Calculations on Zr$_{2}$PtSi$_{2}$Ge (100) [No. 31] (slab thickness = 8.1 Å) with HSEsol yield a density of states within about 0.2 eV of the Fermi energy of 0.331 states/eV per atom.

With r²SCAN, we obtain for WIr$_{3}$ (100) [No. 59] (slab thickness = 8.7 Å) a density of states within about 0.2 eV of the Fermi energy of 0.705 states/eV per atom.

Calculations on a slab cut parallel to the (101) plane of Pt$_{4}$Au (parent-cubic {531} orientation, thickness of about 10 Å, with replacement of the outermost platinum by nickel) with GGA-PBEsol yield a density of states within about 0.2 eV of the Fermi energy of 1.438 states/eV per atom, a spin polarization ratio near the Fermi energy of -22.82 % and a maximum local spin moment of 0.833 μB.

With LDA, we obtain for the (001) surface of BaPdZn2 [Cmcm] (3.8 Å film) a density of states within about 0.2 eV of the Fermi energy of 0.231 states/eV per atom.

Calculations on TaAsTe (001) [No. 71] (slab thickness = 6.4 Å) with MS0 (remark: doubtful) yield a density of states within about 0.2 eV of the Fermi energy of 0.564 states/eV per atom.

With HSEsol, we obtain for the (10-10) surface of Mg2Tl [P-62m] (21.1 Å film) a density of states within about 0.2 eV of the Fermi energy of 0.297 states/eV per atom.

With r²SCAN, we obtain for IrCo$_{3}$Ni$_{2}$ (11-20) [No. 156] (slab thickness = 6.4 Å) a density of states within about 0.2 eV of the Fermi energy of 0.850 states/eV per atom, a spin polarization ratio near the Fermi energy of -53.93 % and a maximum local spin moment of 2.161 μB.

Calculations on a slab cut parallel to the (010) plane of Ca$_{2}$AlSi (about 11 Å thick, orientation given in the ordered crystal's axes, with zirconium in place of the outermost calcium) with HISS yield a density of states within about 0.2 eV of the Fermi energy of 0.607 states/eV per atom.

With r²SCAN, we obtain for FeCo$_{2}$B (010) [No. 62] (slab thickness = 6.5 Å) a density of states within about 0.2 eV of the Fermi energy of 0.403 states/eV per atom, a spin polarization ratio near the Fermi energy of -33.32 % and a maximum local spin moment of 2.831 μB.

With GGA-PBEsol, we obtain for IrCo$_{4}$Pt [No. 164] a density of states within about 0.2 eV of the Fermi energy of 1.083 states/eV per atom, a spin polarization ratio near the Fermi energy of -35.34 %, a G$_{H}$ of 132.9 GPa, a Hill-averaged Young's modulus of 340.3 GPa, a C11 of 496.5 GPa and a C12 of 177.8 GPa.

Calculations on NbRu$_{3}$ (0001) [No. 194] (slab thickness = 6.5 Å) with HSE yield a density of states within about 0.2 eV of the Fermi energy of 0.704 states/eV per atom.

With rev-vdW-DF2, we obtain for Ni3Ge [I4/mmm] a density of states within about 0.2 eV of the Fermi energy of 0.648 states/eV per atom and a mean Fermi speed of 3.744 10⁵ m/s.

Calculations on the (101) surface of Co2Cu2Al [I4/mmm] (8.2 Å film) with LDA yield a density of states within about 0.2 eV of the Fermi energy of 1.093 states/eV per atom, a spin polarization ratio near the Fermi energy of -57.30 % and a maximum local spin moment of 1.391 μB.

With r²SCAN, we obtain for FeIr$_{2}$Pd (11-20) [No. 160] (slab thickness = 5.4 Å) a density of states within about 0.2 eV of the Fermi energy of 0.951 states/eV per atom, a spin polarization ratio near the Fermi energy of 9.10 % and a maximum local spin moment of 3.261 μB.

Calculations on Nb$_{2}$V$_{2}$C$_{3}$ [No. 12] with HSE03 yield a density of states within about 0.2 eV of the Fermi energy of 0.419 states/eV per atom.

With HSE, we obtain for the (10-10) surface of ThIrAl [P-62m] (18.5 Å film) a density of states within about 0.2 eV of the Fermi energy of 0.517 states/eV per atom.